| Compound | Symmetry | Case | Theory | r_min(Pt–N), charge state q = +3 [angstrom] | off-center distance of the Pt dopant, charge state +3 [angstrom] | r_min(Pt–N), charge state q = +2 [angstrom] | off-center distance of the Pt dopant, charge state +2 [angstrom] | r_min(Pt–N), charge state q = +1 [angstrom] | off-center distance of the Pt dopant, charge state +1 [angstrom] |
|---|---|---|---|---|---|---|---|---|---|
| wurtzite InN | P63mc | Pt on In's site | DD-RSH-CAM | 1.94 | 0.03 | 1.98 | 0.04 | 2.04 | 0.05 |